Simulation summary

| compound | space group | theory | result |
|---|---|---|---|
| orthorhombic RaYMn2O5 | P222_1, No. 17 | r²SCAN | mass density 6.79 g/cc; E_hull (compound itself excluded from the hull) 161 meV/atom; E_coh 5.52 eV per atom |
| monoclinic RhZn13 | C2/m, No. 12 | r²SCAN | ΔEf -0.14 eV per atom |